Computed values

diamond cubic elemental silicon, substitutional C atom next to a substitutional Sb atom, charge 0, spin 1/2, about C3v symmetry, nucleus: Si with 4 Si at 2.35 to 2.37 Å, 5.63 Å from the atom with the most spin, mean of 3 alike
functional: PBEsol on HSE06 geometries
Voronoi atomic spin population ρ: 0.010 electrons

3C-SiC (F-43m), N on C's site next to a vacancy of Si, 3C polytype, charge 0, spin 3/2, about C3v symmetry, nucleus: Si with 4 C at 1.88 to 1.89 Å, 4.61 Å from the atom with the most spin, mean of 6 alike
functional: r²SCAN on HSE06 geometries
remark: a state with opposed spins is lower; not HSE06's ground state
Voronoi atomic spin population ρ: 0.007 electrons

monoclinic hafnium(IV) oxide (P2₁/c), native Hf interstitial, charge +1, spin 1/2, about C1 symmetry, nucleus: Hf with 7 O at 2.04 to 2.25 Å, 5.26 Å from the atom with the most spin
functional: PBEsol on HSE06 geometries
Voronoi atomic spin population ρ: 0.007 electrons

beta-trisilicon tetranitride, Al-for-Si substitution, charge 0, spin 1/2, about Cs symmetry, nucleus: Si with 4 N at 1.72 to 1.77 Å, 1.77 Å from the atom with the most spin, mean of 2 alike
functional: PBEsol on HSE06 geometries
Voronoi atomic spin population ρ: 0.002 electrons

alpha-quartz silicon(IV) oxide, F at an interstitial site next to F at an interstitial site, charge -1, spin 1/2, about C1 symmetry, nucleus: F with 1 Si at 1.70 Å, part of the defect, 2.46 Å from the atom with the most spin
functional: DFT-HSE06
remark: this charge is never the stable one; HSE06, which gave the structure, may spread the hole too far
Voronoi atomic spin population ρ: -0.001 electrons